Calculated properties

crystal & functional & remark & formation energy (gas-phase references: SiH$_{4}$, CH$_{4}$, H$_{2}$) [eV] \\
\hline
surface-bound cyclo-CH(SiH$_{2}$)CHCHCHCH on Si-terminated, (210)-oriented TiSi (unit cell with b < c < a) & rev-vdW-DF2 & this method missed its lab check & 4.51 \\